Computed values

Formula	System	Method	Remark	Result
gaseous SnMe2Br⁻	singlet, anion of: bromodimethyltin	ωB97X-D3(BJ)	-	Hirshfeld charge of the tin atom 0.01 e; Hirshfeld partial charge on each Me ligand -0.29 e; Hirshfeld charge of the bromine atom -0.43 e
gaseous SnCl2(thf)	name: dichloro(tetrahydrofuran)tin	ωB97X-D3(BJ)	-	Hirshfeld charge of the tin atom 0.35 e; minimum Hirshfeld charge on a single Cl atom -0.29 e; highest net charge on an individual chlorine atom from Hirshfeld population analysis -0.28 e; Hirshfeld charge on the tetrahydrofuran ligand 0.22 e
gaseous SnCl2(NEtMe)⁺	singlet, cation of: dichloro(ethylmethylamido)tin	ωB97X-D3(BJ)	the ion is at best metastable	Hirshfeld charge of the tin atom 0.81 e; minimum Hirshfeld charge on a single Cl atom -0.03 e; highest net charge on an individual chlorine atom from Hirshfeld population analysis -0.01 e; Hirshfeld charge on the NEtMe ligand 0.23 e
gaseous SnCl3(acac)⁺	doublet, cation of: (acetylacetonato)trichlorotin	ωB97X-D3(BJ)	-	Hirshfeld charge of the tin atom 0.64 e; minimum Hirshfeld charge on a single Cl atom -0.12 e; highest net charge on an individual chlorine atom from Hirshfeld population analysis -0.09 e; Hirshfeld charge of the acetylacetonate ligand 0.66 e; spin population (Hirshfeld) of the tin atom 0.01; Hirshfeld spin population on each Cl atom 0.00
gaseous SnMe3(NSi2H6)⁻	doublet, anion of: (disilylamido)trimethyltin	ωB97X-D3(BJ)	the ion is at best metastable	Hirshfeld charge of the tin atom 0.35 e; lowest sum of Hirshfeld atomic charges over one CH3 ligand -0.27 e; most positive net charge on a single CH3 ligand from Hirshfeld population analysis -0.22 e; Hirshfeld charge on the disilylamido ligand -0.65 e; spin population (Hirshfeld) of the tin atom 0.51; minimum Hirshfeld spin population of an individual coordinated methyl group 0.03
gaseous SnCl3(NiPr2)	name: trichloro(diisopropylamido)tin	ωB97X-D3(BJ)	-	Hirshfeld charge of the tin atom 0.57 e; minimum Hirshfeld charge on a single Cl atom -0.19 e; highest net charge on an individual chlorine atom from Hirshfeld population analysis -0.17 e; Hirshfeld charge on the diisopropylamido ligand -0.04 e
gaseous SnCl2(SMe2)	name: dichloro(dimethyl sulfide)tin	ωB97X-D3(BJ)	-	Hirshfeld charge of the tin atom 0.31 e; partial charge per Cl atom (Hirshfeld) -0.28 e; Hirshfeld charge on the dimethyl sulfide ligand 0.24 e
gaseous SnMe3(dmae)⁻	doublet, anion of: (2-dimethylaminoethoxo)trimethyltin	ωB97X-D3(BJ)	the ion is at best metastable	Hirshfeld charge of the tin atom 0.29 e; lowest sum of Hirshfeld atomic charges over one CH3 ligand -0.30 e; most positive net charge on a single CH3 ligand from Hirshfeld population analysis -0.25 e; Hirshfeld charge on the 2-dimethylaminoethoxo ligand -0.50 e; spin population (Hirshfeld) of the tin atom 0.55; minimum Hirshfeld spin population of an individual coordinated methyl group 0.02